First-principles data

Within r2SCAN, ZrSn2 (space group Fddd) is found to have a density of states within about 0.2 eV of the Fermi energy of 0.333 states/eV per atom, an unscreened plasma energy averaged over polarisation directions of 4.705 eV and a product of resistivity and electron mean free path, averaged over directions of 18.00 10⁻¹⁶ Ω m².

Within HSE06, NbV2B6 (space group P6/mmm) is found to have a density of states within about 0.2 eV of the Fermi energy of 0.326 states/eV per atom.

Within r2SCAN+rVV10, ScNiCu (space group Cmcm) is found to have a density of states within about 0.2 eV of the Fermi energy of 0.668 states/eV per atom.

Within r2SCAN+rVV10, Y2Ni2Sn (space group Immm) is found to have a density of states within about 0.2 eV of the Fermi energy of 0.664 states/eV per atom.

Within r2SCAN, CuHf2P3 (space group P-4m2) is found to have a density of states within about 0.2 eV of the Fermi energy of 0.294 states/eV per atom.

Within HSE06, ZnCo3Al2 (space group P4/mmm) (in the MgCo3Al2 lattice) is found to have a density of states within about 0.2 eV of the Fermi energy of 0.218 states/eV per atom.

Within LDA, MgLaZn2Cd (space group I-4m2) (in the MgLaZn2In lattice) is found to have a density of states within about 0.2 eV of the Fermi energy of 0.841 states/eV per atom.

LaYGaSi (space group Amm2) was studied in LDA, where its density of states within about 0.2 eV of the Fermi energy equals 0.801 states/eV per atom and its average band velocity magnitude at E_F equals 2.593 10⁵ m/s.

Lu2PdAg (space group P4/mmm) was studied in PBEsol+U+SOC, where its density of states within about 0.2 eV of the Fermi energy equals 0.635 states/eV per atom.

SnWS4 (space group P-6m2) was studied in rVV10, where its density of states within about 0.2 eV of the Fermi energy equals 0.102 states/eV per atom.

W5Cr (space group P4/mmm) was studied in PBEsol, where its density of states within about 0.2 eV of the Fermi energy equals 0.535 states/eV per atom, its polycrystalline shear modulus in the Voigt-Reuss-Hill approximation equals 145.1 GPa, its polycrystalline Young's modulus (Hill) equals 377.2 GPa, its C11 equals 533.9 GPa, its C12 equals 195.1 GPa and its C13 equals 210.4 GPa.

TiMo2CN2 (space group P3m1) was studied in AM05, where its density of states within about 0.2 eV of the Fermi energy equals 0.415 states/eV per atom and its max. atomic spin moment m_s equals 0.000 μB.

NbMo2Si6 (space group C222) was studied in rMS-RPBEl, where its density of states within about 0.2 eV of the Fermi energy equals 0.273 states/eV per atom.

Within r2SCAN+SOC, TaNi (space group P4/mmm) (in the TaPd lattice) is found to have a density of states within about 0.2 eV of the Fermi energy of 0.893 states/eV per atom, a max. atomic spin moment m_s of 0.286 μB and a maximum on-site orbital magnetic moment (absolute value) of 0.027 μB.

Within r2SCAN+rVV10, Al5N2As2Sb (space group R3m) (remark: doubtful) is found to have a density of states within about 0.2 eV of the Fermi energy of 0.175 states/eV per atom.

A15 V3Ga (space group Pm-3n) (+3% (001) biaxial strain) was studied in optPBE-vdW, where its density of states within about 0.2 eV of the Fermi energy equals 1.611 states/eV per atom, its strain energy E_s equals 11.72 meV per atom and its mean in-plane stress σ_∥ (positive = tensile) equals 5.731 GPa.

Within r2SCAN+SOC, PtPdIn (space group C2/m) is found to have a density of states within about 0.2 eV of the Fermi energy of 0.324 states/eV per atom.

Within r2SCAN, PdNb2S4Se2 (space group C2/m) (under uniaxial strain of +1% in the [010] direction) is found to have a density of states within about 0.2 eV of the Fermi energy of 0.168 states/eV per atom.

Within r2SCAN+rVV10, Ni3Si (space group I4/mmm) (in the Ni3Ge lattice) is found to have a density of states within about 0.2 eV of the Fermi energy of 0.669 states/eV per atom, an average band velocity magnitude at E_F of 3.528 10⁵ m/s and a max. atomic spin moment m_s of 0.000 μB.

Within r2SCAN, full-Heusler MnFe2Si (under uniaxial strain of -0.75% in the [001] direction) is found to have a density of states within about 0.2 eV of the Fermi energy of 0.788 states/eV per atom, an average band velocity magnitude at E_F of 1.641 10⁵ m/s, a spin polarisation near the Fermi level of 99.08 %, a max. atomic spin moment m_s of 2.826 μB, a strain energy E_s of -1.472 meV per atom and a uniaxial stress (+ tensile, − compressive) of 2.126 GPa.

Within r2SCAN, LaYSbO2 (space group I4mm) is found to have a density of states within about 0.2 eV of the Fermi energy of 0.150 states/eV per atom, an unscreened plasma energy averaged over polarisation directions of 4.390 eV, a basal-plane Drude plasma energy ħω_p of 5.374 eV, a Drude ħω_p (c-axis component) of 0.257 eV, a product of resistivity and electron mean free path, averaged over directions of 26.06 10⁻¹⁶ Ω m² and a basal-plane resistivity scaling figure of merit (ρ_0λ) of 17.39 10⁻¹⁶ Ω m².

Within LDA, ZrTiPdIn (space group P4mm) is found to have a density of states within about 0.2 eV of the Fermi energy of 0.992 states/eV per atom.

Within HISS, W2TiSiC4 (space group P3m1) (-1% (0001) biaxial strain) is found to have a density of states within about 0.2 eV of the Fermi energy of 0.321 states/eV per atom, a strain energy E_s of 3.019 meV per atom and a mean in-plane stress σ_∥ (positive = tensile) of -3.998 GPa.

AgGa2BiSe2 (space group I-4m2) was studied in PBEsol+D3, where its density of states within about 0.2 eV of the Fermi energy equals 0.145 states/eV per atom.